Calculated properties

compound & space group & case & theory & remark & result \\
\hline
hydroxylated anatase TiO2(001) slab with 4.7 terminally bound OH per nm² of surface & - & C atom (bonded to 3 H and C; one of 3 alike) of intact adsorbed NEt3, adsorption density 0.78 nm⁻² & r2SCAN ΔSCF on r2SCAN+rVV10 geometries & not checked against measurements; the real surface's full reconstruction is left out; at best metastable, as a reacted form is lower & core-level C 1s binding-energy shift (relative to C bonded to 3 H and C in gaseous NEt3) -0.32 eV; initial-state part of the C 1s shift (relative to C bonded to 3 H and C in gaseous NEt3) 0.91 eV; final-state (screening) part of the C 1s shift (relative to C bonded to 3 H and C in gaseous NEt3) -1.23 eV \\
α-quartz germanium dioxide & - & Mg replacing Ge, spin-polarized, total moment 0 μB at charge state 0 and 1 μB at charge state -1, not the lowest-energy structure but a metastable one at charge state -1 & HSE06 & it has rearranged away from the named sites; from an extrapolated curve; such values missed their lab check & Franck–Condon relaxation energy in charge state -1 after a vertical transition from charge state 0 1.99 eV \\
the reaction CH3Br* → CH3* + Br* on Al-terminated D023-ZrAl3(110) & - & - & r2SCAN+rVV10//rev-vdW-DF2 & not checked against measurements & energy of reaction with all species adsorbed separately -2.12 eV \\
amorphous indium-zinc oxide (1:1 In:Zn) & - & O atom (bonded to 4 Zn; 1.99 Å from the defect) at interstitial H (charge -1; as a hydroxyl; nearest metals Zn at 2.6 Å, Zn at 2.6 Å, In at 2.7 Å, In at 2.7 Å and Zn at 3.0 Å) & r2SCAN & such values missed their lab check; a learned potential made the glass; it may ionize in a larger cell; metals trap two of the electrons, and in HSE06 such forms are almost never as stable as charge +1; includes a lasting rearrangement of the glass & ¹⁷O NMR quadrupolar coupling parameter C_Q -2.04 MHz; electric field gradient asymmetry parameter 0.82 \\
otherwise H-terminated Ge(110) & - & band of the wag of BH2 bonded to Ge (one mode per cell) at the reacting site after the step BH3(g) → BH2* + H* (at two bonded surface atoms (bare Ge and bare Ge)), cell area 1.4 nm² & rev-vdW-DF2 & the product may have lower forms & harmonic vibrational frequency 813 cm-1 \\
Si-O bond cleavage in SiF3-OSi(OH)3 by H2O(aq) aided by AcOH, with SiF3-OSi(OH)3 as a model cluster for SiO2 & - & 3 additional explicit water molecules, 1 M etchant, associative mechanism & ωB97M-V/C-PCM//B3LYP-D4 & this method missed its lab check & G_rel of the reactant complex (RC) at 25 °C, with the infinitely separated reactants set to zero 17.6 kJ/mol; Gibbs free energy change at 25 °C from the separated reactants to transition state 1 (Si-O bond-forming step) 22.9 kJ/mol; G(first intermediate, adduct) − G(separated reactants) at 25 °C 11.9 kJ/mol; Gibbs energy of the Si–O bond-forming transition state (TS2) at 25 °C measured from the reactants at infinite separation 34.2 kJ/mol; ΔG(separated reactants → adduct Int2) at 25 °C 20.2 kJ/mol; ΔG(INT3, adduct) vs. separated reactants at 25 °C 32.4 kJ/mol \\
amorphous In-Ga-Zn oxide (In:Ga:Zn = 3:1:1) & - & nearest metal to an H on metal at an O vacancy holding one H (charge -1; with two electrons trapped on metals) & HSE06 on r2SCAN geometries & such values missed their lab check; a learned potential made the glass; most sites may ionize in a larger cell; some sites include a lasting rearrangement of the glass; most sites are probably less stable than at charge +1 & absolute ⁷¹Ga C_Q (mean of 5 sites where that metal is Ga) 18.1 MHz; smallest magnitude of the ⁷¹Ga quadrupole coupling constant C_Q over 5 sites where the metal is Ga 13.1 MHz; largest magnitude of the ⁷¹Ga quadrupole coupling constant C_Q over 5 sites where the metal is Ga 26.8 MHz; 1σ scatter in the magnitude of C_Q(⁷¹Ga) over 5 sites occupied by Ga 5.4 MHz \\
cobalt & Fm-3m, no. 225 & freestanding 3-nm-thick (111)-oriented thin film, decomposed using atomic-sphere projections, conduction along [10-1] at 300 K, film of 15 atomic planes & PBEsol & - & fraction of the ballistic conductance carried by surface states (more than 75% of their weight within 5 Å of the surface) 1 % \\
amorphous In-Ga oxide (In:Ga = 1:1) & - & metal atom (of those within 4 Å) whose 1s level changes most at interstitial H (charge +1) & HSE06 on r2SCAN geometries & such values missed their lab check, which had only other elements; a learned potential made the glass; some sites include a lasting rearrangement of the glass & mean abs(C_Q) of ¹¹⁵In over 19 sites where the atom is In 229 MHz; ¹¹⁵In quadrupole coupling e²qQ/h (C_Q), smallest magnitude among 19 sites occupied by In 72 MHz; highest absolute value of C_Q(¹¹⁵In) across 19 sites occupied by indium 362 MHz; ¹¹⁵In C_Q magnitude std. dev. (1σ, 19 In sites) 80 MHz; mean absolute nuclear quadrupole coupling constant C_Q of indium-115 across the 13 sites with 5 bonded oxygen neighbours 242 MHz; mean absolute nuclear quadrupole coupling constant C_Q of indium-115 across the 5 sites with 6 bonded oxygen neighbours 177 MHz \\
amorphous InGaZnO4 with 6.9 OH per nm² & - & N atom (in C6H16HfN2; bonded to 2 C and Hf) of the adsorbed product of the step O-H* + O-Hf(NEtMe)3* → (O)2Hf(NEtMe)2* + HNEtMe (earlier: Hf(NEtMe)4 binds at O-H and loses NEtMe as HNEtMe), coverage 0.86 per nm² & r2SCAN ΔSCF on r2SCAN+rVV10 geometries & not checked against measurements; one small patch, and a learned potential made the glass; the surface is metastable, as it has a lower form; the product may have lower forms & N 1s CLS (reference: N bound to 2 C and 1 Hf in gas-phase TEMAHf) 0.12 eV; N 1s core-level shift in the initial-state approximation, referenced to N bonded to 2 C and one Hf in the free Hf(NEtMe)4 molecule 0.83 eV; screening part of the N 1s CLS (ref. N bonded to 2 C and Hf in TEMAH gas) -0.71 eV \\
4H-silicon carbide & - & complex of antisite Si on the C sublattice and O replacing C, 4H polytype, charge +1, spin 1/2, on the hexagonal site of C and the quasi-cubic site of C, about Cs symmetry, nucleus: Si with 4 C at 1.88 to 1.89 Å, 2.94 Å from the atom with the most spin & PBEsol on HSE06 geometries & this charge is never the stable one; the isotropic part lacks core polarization & isotropic hyperfine constant a(²⁹Si) -23.1 MHz; ²⁹Si anisotropic hyperfine parameter b (with A∥ = a + 2b) -2.03 MHz \\
α-Ga2O3 (R-3c) with a 3.12% Sb fraction on the Ga sublattice (1.3×10²¹ cm⁻³) & - & periodic dopants in the neutral charge state, lattice vectors of the r2SCAN-relaxed undoped host, spin-orbit effects omitted & LAK on r2SCAN geometries & not checked against measurements; one dopant per cell can't show mixed charge states & free-carrier-to-dopant ratio n_free/N_dop (carriers in host bands) 0.00 \\